First-principles data

Task: estimate the PBEsol at r2SCAN's lattice result for the C(O)–Sr(Hf) pair in monoclinic hafnium dioxide (charge +2, at a 3-fold site of O, C1 symmetry, local vibrational mode: the 2nd highest of 3, mainly a stretch of O-C) (remark: its lab check passed, but had no case like this).
Answer: ν_harm 1086 cm^-1

Q: What does r2SCAN with spin–orbit coupling + Boltzmann transport with a constant mean free path give for YRh2Ge2 (yttrium rhodium germanide) [I4/mmm] (r²SCAN geometry) (remark: the same calculation in r2SCAN missed its lab check)?
A: The apparent charge-carrier density from the modulus of the mean Hall constant at 295 K is 2.56 ×10²² cm⁻³ and the Hall mobility at 295 K divided by the mean free path in nm is 1.49 cm2/V·s.

Q: What does r2SCAN+rVV10 give for the TiN/o-Hf0.5Zr0.5O2/TiN stack in short circuit ((001)-oriented Pca2_1 film, Ti-terminated (111) electrodes) (8 cation planes thick, ordered alloy, rock-salt TiN strained to fit the film, abrupt single-domain model, polarization counted from cubic fluorite, with 1 O removed for each outermost cation at its top interface, polarized away from the top interface, at the interface that the polarization points toward) (remark: not checked against measurements; the film became distorted at an interface; the film reconstructed here)?
A: The interplanar distance from the film's interfacial cation layer to the nearest electrode plane is 2.64 Å, the electrode rumpling (first atomic layer) is 0.19 Å, the net charge of the nearer electrode half by Bader partitioning, normalised to interface area is 5.87 e/nm², the average Bader charge of the film's outermost O atoms is -1.41 e and the maximum height of the film's O atoms above its outermost cation plane is 1.54 Å.

Q: What does optB88-vdW//r2SCAN+rVV10 give for imidazole adsorbed on bare Mo(110) (1.12 nm² cell) (remark: not checked against measurements)?
A: The adsorption energy for molecular (undissociated) adsorption, negative if favourable is -2.16 eV.

Task: estimate the r2SCAN + T-matrix and Boltzmann transport result for a vacancy on P's site in zinc-blende AlP [F-43m] (charge +1, no free-carrier scattering, 1e20 defects/cm³) (remark: this method missed its lab check on dopants that give free carriers; the defect's scattering is probably a little low; a lower structure may have been missed; this charge state may not be the stable one; rough, as an atom is too loosely held to be harmonic).
Answer: average inverse relaxation time for phonon-defect scattering at 1 THz 1.1 ns⁻¹, average inverse relaxation time for phonon-defect scattering at 1.5 THz 12 ns⁻¹, average inverse relaxation time for phonon-defect scattering at 2 THz 350 ns⁻¹, average inverse relaxation time for phonon-defect scattering at 3 THz 58 ns⁻¹, average inverse relaxation time for phonon-defect scattering at 4 THz 90 ns⁻¹ and average inverse relaxation time for phonon-defect scattering at 6 THz 130 ns⁻¹

Task: estimate the ωB97M-V//ωB97X-D3(BJ) result for the dissociation of gaseous MnBr(CO)⁺ into Mn(CO) and Br⁺ (remark: not checked against measurements; a ligand is only loosely held, with no true bond).
Answer: ΔE_diss(0 K) 7.88 eV

Task: estimate the PBE0-D3(BJ) result for the gas-phase reaction RhCp(chd) + H2 → RhH(chd) + CpH (chd: 1,3-cyclohexadiene) (remark: not checked against measurements).
Answer: reaction enthalpy ΔH_r at T = 298 K 235.0 kJ/mol and ΔS(298 K, 1 bar) for the reaction 70 J/(mol K)

Task: estimate the r2SCAN-D4/SMD//B3LYP-D4 result for Sn-O scission by HBr(aq) in Sn(CH3)(OH)2-OSn(OH)2CH3 (Sn-oxo resist cluster model) (microsolvated by 3 additional H2O, c(preassociated etchant) = 1 mol/L, entering ligand first adds to the metal center) (remark: this method missed its lab check; no saddle was found, so a constrained structure stands in for it; includes the metal's uptake of water; the metal may hold too few waters; forms with a further bridge, which can be much lower, were left out).
Answer: G_rel(TS2) at 25 °C (Sn–O bond rupture, isolated reactants = 0) -19.9 kJ/mol

Q: What does ωB97M-V//PBE0-D3(BJ) give for the gas-phase reaction HfCl2(OH)2 → HfCl2(OH) + OH (remark: not checked against measurements)?
A: The bond dissociation enthalpy (BDE) at 298 K is 549.9 kJ/mol, the ΔG_r at 298 K and 1 bar is 507 kJ/mol, the ΔG_r at 500 K and 1 bar is 478 kJ/mol and the ΔG_r at 700 K and 1 bar is 450 kJ/mol.

Task: estimate the r²SCAN result for phosphorus impurity at the CSL Σ3 (112)[1-10] symmetric tilt boundary in face-centred cubic copper (replacing the most tightly squeezed copper atom, one solute atom for every 0.63 nm²) (remark: this method missed its lab check).
Answer: segregation energy relative to a substitutional site in bulk Cu (negative = favorable segregation) -0.35 eV

Q: What does r²SCAN give for the Mg(Si)–P(Si) pair in alpha-quartz silicon(IV) oxide (charge -1, C1 symmetry, local vibrational mode: the highest of 2, mainly a stretch of O-P) (remark: its lab check passed, but had no case like this; may lie within the host's longitudinal optical band)?
A: The ν_harm is 1293 cm^-1 and the harmonic LVM frequency with one ¹⁶O located 1.47 Å from the defect P replaced by ¹⁸O is 1259 cm^-1.

Q: What does one-shot HSE06 on r2SCAN+rVV10 orbitals and geometries give for a freestanding ZrO2 membrane with (001) faces and 8 cation layers, derived from the polar oIII polymorph (Pca2_1) (polar c axis, 2 H2O adsorbed on each surface per 27 Å² cell, surfaces labeled by the as-cut polarization) (remark: not checked against measurements; the film left that phase as it relaxed, and what it became depends on the search)?
A: The slab energy in excess of the bulk crystal and free H2O at 0 K, divided by the total area of both surfaces is -0.177 J m⁻² and the E_form from bulk monoclinic P21/c and free molecular H2O at 0 K is 25.4 meV per cation.